Computed values

cesium yttrium copper selenide Cs$_5$Y$_6$CuSe$_{12}$ (P321)
functional: r2SCAN+rVV10
shear modulus: 18 GPa
Young's modulus E: 46 GPa

gadolinium aluminum titanium oxide GdAlTiO$_5$ (Pbam)
functional: r2SCAN+U
shear modulus: 99 GPa
Young's modulus E: 252 GPa

Cs3AgTe (Pnma)
functional: r2SCAN+rVV10
shear modulus: 4 GPa
Young's modulus E: 11 GPa

Li$_{12}$Cu$_5$MgAl$_{15}$Se$_7$S$_{25}$ (P1)
functional: r²SCAN
shear modulus: 25 GPa
Young's modulus E: 64 GPa

BaPb2F6 (P-3m1)
functional: r2SCAN+U
shear modulus: 24 GPa
Young's modulus E: 65 GPa

Ag$_2$ZnSiO$_4$ (Pc)
functional: r²SCAN
shear modulus: 18 GPa
Young's modulus E: 52 GPa

RhPtAs4 (P21/c)
functional: r²SCAN
shear modulus: 53 GPa
Young's modulus E: 142 GPa

potassium aluminum telluride KAlTe$_2$ (I4/mcm)
functional: r2SCAN+rVV10
shear modulus: 16 GPa
Young's modulus E: 39.2 GPa